DFT results

strontium hexafluorogermanate in R3̄m by SOGGA => average ε∞ 2.340, n∞ (orientational average) 1.530, extraordinary minus ordinary refractive index 0.035
lithium nitride in P6/mmm, biaxially strained by +1.2% in the (0001) plane by LDA => average ε∞ 5.758, n∞ (orientational average) 2.400 [measured: unstrained Li3N (P6/mmm): refractive index = 2.12 (at 589 nm)]